Computed values

Calculations on a (100)-oriented BaAg2In2 surface in P4/nmm (4.8 Å thin film) with r2SCAN+SOC (remark: doubtful: the cells may differ in a second way, such as a distortion that only some of them made, so their differences needn't come from the stated change) yield a work function of 3.49 eV.
Calculations on a (110)-oriented Hf2Nb2Zn surface in I4/mmm (9.4 Å thin film) with r2SCAN yield a work function of 4.50 eV.
Calculations on a (10-10)-oriented BaIrO3 surface in P63mc (9.9 Å thin film) with HSE06 yield a work function of 3.45 eV.
Calculations on a (100) slab of HfTa2Al2 (ca. 11 Å thick, in the ordered crystal's own setting, outermost Al sites occupied by In) with r2SCAN yield a work function of 4.32 eV.
With r2SCAN, we obtain for a (001)-oriented IrB2 surface in Pmmn (8.0 Å thin film) a work function of 4.32 eV.
With HSE06, we obtain for a (100)-oriented V3PtN surface in C2/m (8.8 Å thin film) a work function of 4.84 eV.
Calculations on a (100) film of BaCuGe3 (about 9 Å thick (on the ordered crystal's own axes)) with LDA yield a work function of 3.82 eV.
Calculations on a (110)-oriented Ta5W4Cu surface in P4/mmm (9.1 Å thin film) with r2SCAN+SOC yield a work function of 4.83 eV.